{"compound": "NH2 adsorbed on the MeCp-precovered Rh(211) surface (1.7 MeCp/nm²)", "system": "A = 1.78 nm²", "method": "rev-vdW-DF2", "remark": "the layer has a lower arrangement that the search missed", "minimum adsorbate–surface N–Rh distance [angstrom]": 2.05, "intra-adsorbate N–H bond length [angstrom]": 1.02}